Simulation summary

reaction Ni(iPr-dad)2* → Ni(iPr-dad)* + iPr-dad* on Ni/Si-terminated NiSi(111), iPr-dad: 1,4-diisopropyl-1,4-diazabutadiene by optB88-vdW//rev-vdW-DF2 (remark: this method puts whole depositions too far uphill; the surface itself rearranges) => reaction energy at infinite separation of the adsorbed species -3.98 eV
TiCl4 adsorbed on bare TiN(100), coverage 0.86 per nm², intact by rev-vdW-DF2 => shortest adsorbate–surface Ti–N distance 1.95 Å
adsorbed C2H4 on Si-terminated NbSi2(10-12) by rev-vdW-DF2 => adsorption zero-point energy difference, adsorbed minus free state 0.05 eV, net atoms-in-molecules (AIM) charge of the adsorbate -1.21 e, adsorption-induced work function shift Δφ for a surface area of 1.53 nm² per adsorbate -0.39 eV, highest adsorbate normal-mode frequency (harmonic approximation) 2973 cm^-1
disordered RuO2 layer on Ru(0001), with 3.8 OH per nm² (a model of ruthenium's native oxide), reaction O-[C4H12NSi]* + MoCl5 → O-MoCl4* + [C4H12NSi]Cl at a full inhibitor layer of bis(dimethylamino)dimethylsilane (bound by SiMe2(NMe2)2 + H* → SiC4H12N* + C2H7N; 1.9 per nm²), 1.57 nm² cell, gas at 10 Pa by transition-state theory on rev-vdW-DF2//r²SCAN+rVV10 (remark: not checked against measurements; a structure isn't fully relaxed; an upper limit; from a constrained structure, not a true saddle; its electronic state is in doubt; one patch of a glass that a learned potential made; the adsorbed precursor is ionized, so this holds only at about one per cell; the true top may be higher; with estimated vibrations) => log10 k_fwd (k_fwd in s⁻¹, adsorbed reactant) at 400 °C -8.4
cubic RuAl (ruthenium monoaluminide) in #221, Al vacancy at an APB lying on the (112) plane, 1/2[11-1] shift, after a sideways translation away from the ideal geometry by PBEsol on r²SCAN geometries (remark: not checked against measurements) => segregation energy at the site closest to the fault plane (negative = bound) -2.008 eV
methylated a-SiO2 (SiOCH model) with 2.8 Si-CH3 and 1.4 OH per nm², NH3 adsorbed on a full inhibitor layer of bis(dimethylamino)dimethylsilane (bound by SiMe2(NMe2)2 + H* → SiC4H12N* + C2H7N; 0.7 per nm²), 1.45 nm² slab cell, gas phase at 10 Pa by transition-state theory on r²SCAN+rVV10 (remark: this method missed its lab check on layers' densities and losses; one patch of a glass that a learned potential made; the slab may have a lower form) => base-10 logarithm of the equilibrium fractional coverage of the intact adsorbate at 250 °C, without reactions -6.9
a single Ag adatom at an A step (with a square microfacet) of Co(0001) by RPBE => energy change for attachment to the step from the lower terrace, relative to the terrace site -0.327 eV
α-Al2O3 in R-3c, Br on O's site, net spin 1 μB at charge +2 and 0 μB at charge +1, in a metastable form at charge +1 by DD-r²SCAN (remark: one charge is never the lowest (negative U)) => ΔQ in the one-dimensional configuration coordinate diagram (+2/+1) 1.95 amu^½ Å, largest shift in atomic position between the relaxed +2 and +1 charge states 0.20 Å
decomposition of chemisorbed or physisorbed AlH2F to surface-bound AlH2 and F on Al/Ir-terminated IrAl(110) by rev-vdW-DF2 (remark: this method missed its lab check; the saddle has no imaginary mode on a rigid slab) => transition-state energy relative to the gas-phase reactant -2.02 eV
YF3(010), reaction Y(OCH3)2* + F* + Si(CH3)3(OCH3)(g) → Y(OCH3)3* + SiF(CH3)3(g) at a top Y atom (originally bonded to 8 F), in-plane supercell area: 1.66 nm2 by HSE06-D3(BJ)//r²SCAN+rVV10 (remark: not checked against measurements; a state may be metastable) => ligand uptake energy (negative = exothermic) 0.37 eV
gas-phase reaction Rh(OAc)3 + H2 → RhH(OAc)2 + AcOH by CCSD(T)//PBE0-D3(BJ) (remark: not checked against measurements; oxidative addition wasn't searched) => HTS − ΣH(separated reactants) at 298 K, one step 75.9 kJ mol⁻¹
the reaction MoH2Cp2(g) + Si2Cl6(g) + 3 H2(g) → MoSi2(s) + 2 CpH(g) + 6 HCl(g) by ωB97M-V with measured sublimation enthalpies and rev-vdW-DF2's formation energy of the solid (remark: this method missed its lab check) => heat of reaction at 298 K (ΔH) 2.58 eV
V_O defect in amorphous In-Zn oxide, In/Zn = 1/1, 162-atom model no. 3 by r²SCAN + transition-state theory (remark: a learned potential made the glass; not checked against measurements) => Ea(D) of the defect (q = +2, 100–400 °C) 0.75 eV, log10 of the pre-exponential factor of the diffusion coefficient in cm²/s, q = +2, from 100 to 400 °C -3.8
single gas-phase pair of neutral Cr and La atoms, ΔE = E_pair − ΣE_atom, lowest electronic state identified by scalar-relativistic ωB97M-V (remark: not checked against measurements) => interatomic potential at 1.3 Å 34.73 eV, interatomic potential at 1.4 Å 21.06 eV, interatomic potential at 1.5 Å 12.42 eV, interatomic potential at 1.6 Å 7.020 eV, interatomic potential at 1.8 Å 1.354 eV, interatomic potential at 2 Å -0.336 eV
non-crystalline Si3N4 functionalized with NH2 at 4.3 groups/nm² and NH at 4.3 groups/nm², Hf atom (bonded to 4 Cl, and to 2 N of the surface) of intact adsorbed HfCl4, at a coverage of 0.86/nm² by r²SCAN ΔSCF on r²SCAN+rVV10 geometries (remark: not checked against measurements; one small patch, and a learned potential made the glass; the surface is metastable, as it has a lower form; less sure, as electrons probably drifted into a level that the hole pulls down; less sure for a transition metal in a compound) => shift in Hf 4f7/2 core ionisation energy relative to hafnium attached to 4 Cl in HfCl4 gas -3.06 eV, final-state term of ΔBE(Hf 4f7/2) vs. gas-phase HfCl4 (reference Hf bonded to 4 Cl) -1.31 eV
adsorbed molybdenum atom on the (321) facet of bcc molybdenum, ideal truncation of the bulk crystal by r2SCAN (remark: not checked against measurements) => E_f (relative to bulk) 0.63 eV